Calculations on cubic Cs2NaTiCl6 (110) in Fm-3m, No. 225 (film thickness 14.6 Å) with vdW-DF2 yield a DOS near EF (about ±0.2 eV) of 0.671 states/eV per atom, a spin polarization near the Fermi level of 100 % and a maximum atom-resolved spin moment of 0.926 μ_B.
Calculations on cubic spinel zinc germanate in Fd-3m, No. 227 with DFT-PBEsol yield a me* of 0.23 m_e.
With DFT-PBEsol, we obtain for the (110) surface of Ta5Pt in C2/m (6.3 Å film) a surface energy γ of 2.98 J m⁻².
Calculations on Ca2RhAl3 in R-3m with r²SCAN+SOC yield a DOS near EF (about ±0.4 eV) of 0.473 states/eV per atom.
Calculations on hexagonal PdCd3 in P6_3/mmc, No. 194 with N12 yield a V/N of 19.8 Å3/atom.
Calculations on a Li atom occupying a Cu lattice site (Li_Cu) in cubic ScCu4Sn in F-43m, No. 216 (1 out of 16) with GAM yield a DOS near EF (about ±0.4 eV) of 0.544 states/eV per atom.
Calculations on tetragonal Cs2NiBr5 (100) in I4mm, No. 107 (film thickness 15.0 Å) with DFT-PBEsol yield a surface energy γ of 0.12 J m⁻².
Calculations on hexagonal U3O8 (triuranium octoxide) in P-62m, No. 189 with LDA+U yield a maximum atom-resolved spin moment of 0.603 μ_B.
With DFT (LDA), we obtain for monoclinic Na2HOBr (010) in P2_1/m, No. 11 (film thickness 3.7 Å) (remark: doubtful: it includes the strain energy of another functional's geometry) a surface energy γ of 0.39 J m⁻².
With DFT (LDA), we obtain for monoclinic Ba2GeNAs (010) in P2_1/m, No. 11 (film thickness 4.2 Å) an electron affinity χ of 2.18 eV.
With HISS, we obtain for tetragonal Cd2HgSTe2 in I-4m2, No. 119 a computed largest eigenvalue gap in the neighborhood of the Fermi level of 1.121 eV and a computed E_LUMO − E_HOMO of 1.121 eV.
With DFT-PBEsol, we obtain for tetragonal Nb14MoIn in P4/mmm, No. 123 a DOS near EF (about ±0.4 eV) of 1.061 states/eV per atom.
Calculations on a free-standing 2D crystal of monoclinic ZrPtSSe3 in Cm, No. 8 (2-layer-thick film) with MS-PBEl (remark: doubtful) yield an electron affinity χ of 4.56 eV.
With HISS+SOC, we obtain for a free-standing 2D crystal of β-copper(I) iodide in P-3m1, No. 164 (3-layer-thick film) a VBM depth below vacuum of 5.64 eV. In the lab, CuI (F-43m) shows an ionisation energy of 5.2 eV.
With DFT (LDA), we obtain for tetragonal RhPd2Cu5 (100) in I4/mmm, No. 139 (film thickness 9.5 Å) (remark: doubtful: it includes the strain energy of another functional's geometry) a surface energy γ of 2.30 J m⁻².
Calculations on a Cr atom occupying a Si lattice site (Cr_Si) in monoclinic SiS2 (silicon disulfide) in P2_1/c, No. 14 (1 out of 12) with DFT (LDA) yield a M_tot per cell of 2 μ_B and a maximum atom-resolved spin moment of 2.139 μ_B.